DFT-PBEsol gives Pd6 cluster adsorbed on clean alpha-Al2O3(0001) (adsorbed without reacting with the surface) (remark: the same calculation in r2SCAN+rVV10 missed its lab check; the flat form isn't level) an energy of the heaped or upright form less the flat-lying form of -0.09 eV.
transition-state theory on optB88-vdW//r2SCAN+rVV10 gives RuO4 adsorbed on a full inhibitor layer of benzotriazole (bound by benzotriazole → C6H5N3*; 1.9 per nm²), less one molecule per cell, on bare (0001) face of ruthenium (supercell area of 1.57 nm²) (remark: not checked against measurements; its electronic state is in doubt; with estimated vibrations) a molecular desorption activation energy from the local Arrhenius slope at 250 °C of 3.99 eV, a base-10 logarithm of the rate constant for desorption of the intact molecule in s⁻¹ at 150 °C of -29.8, a base-10 logarithm of the rate constant for desorption of the intact molecule in s⁻¹ at 250 °C of -20.7 and a base-10 logarithm of the rate constant for desorption of the intact molecule in s⁻¹ at 350 °C of -14.5.
one-shot HSE06 on r2SCAN+rVV10 orbitals and geometries predicts that an unsupported (-101) nanosheet comprising 8 cationic layers of m-ZrO2 (P21/c) (εxx = εyy = -3%, clean slab) (remark: this method missed its lab check; the k-mesh can miss a band edge) has an ionization energy from the bulk VBM averaged over both surfaces of 7.55 eV.
HISS gives V_O in amorphous In-Ga-O (In:Ga = 3:1 at. ratio) (sample #4 (180 atoms), Fermi level at the CBM, relative to ½O2) (remark: a learned potential made the glass; not checked against measurements) a lowest defect formation energy over all sites, charge state +2 of 2.56 eV and a lowest defect formation energy over all sites, charge state 0 of 2.56 eV.
HISS gives a substitutional fluorine impurity (F_O) in amorphous In-Ga-Zn-O of composition In:Ga:Zn = 3:2:1 (at an O site originally bonded to Ga at 1.88 Å, Zn at 2.15 Å, In at 2.17 Å, Ga at 2.25 Å) (remark: a learned potential made the glass; not checked against measurements; one site in one model) a trap depth Ec − Et (−/+) of -0.13 eV.
transition-state theory on rev-vdW-DF2//r2SCAN+rVV10 gives the reaction [CH3S]* + Mo(CO)6 → [CH3S]Mo(CO)5* + CO at a full inhibitor layer of methanethiol (bound by MeSH → CH3S* + ½ H2; 8.1 per nm²) on bare W(110) (1.48 nm² cell, gas at 10 Pa) (remark: not checked against measurements; a higher saddle may lie on the way; a product has no bond to the surface, and might desorb; from a constrained structure, not a true saddle; with estimated vibrations) a log10(k_rev/s⁻¹) at 250 °C of -0.9.
transition-state theory on HSE06-D3(BJ)//r2SCAN+rVV10 predicts that the reaction [C4H9S]* + Ru(EtCp)2 → EtCp* + [C4H9S]Ru(EtCp) (Ru(EtCp)2 = bis(ethylcyclopentadienyl)ruthenium) at a full inhibitor layer of butanethiol (bound by BuSH + OH* → C4H9S* + H2O; 5.2 per nm²) on amorphous InGaZnO4 with 6.9 OH per nm² (1.16 nm² cell, gas at 10 Pa) (remark: not checked against measurements; from a constrained structure, not a true saddle; one patch of a glass that a learned potential made; the final products' energy is unknown; the slab has a lower form; with estimated vibrations) has a log10 of net reaction events per site per second at 150 °C, disregarding competing reactions of -40.8, a log10 of net reaction events per site per second at 250 °C, disregarding competing reactions of -33.3 and a log10 of net reaction events per site per second at 350 °C, disregarding competing reactions of -28.2.
one-shot HSE06 on r2SCAN+rVV10 orbitals and geometries predicts that a free-standing (001) slab of polar orthorhombic (Pca21) HfO2 with 6 cation layers (1×2 slab, polar direction c, coverage of 2 OH⁻ (positive face) and 2 H⁺ (negative face) per 52 Å² cell, 1 substitutional Si per cell on the Hf sublattice in the positive face's first cation plane) (remark: the same calculation in r2SCAN+rVV10 missed its lab check) has a dopant segregation energy referenced to the film's central layers (negative when segregation is favoured) of -1.247 eV per Si.